Simulation summary

1. Mo (space group Im-3m, #229), H_i–S_Mo defect pair, supercell of 108 sites, d_pair = 2.18 Å, no host neighbors in common, CN(H–Mo) = 3: RPBE on rescaled r²SCAN geometries (remark: not checked against measurements) E_bind (> 0 attractive, < 0 repulsive) 0.458 eV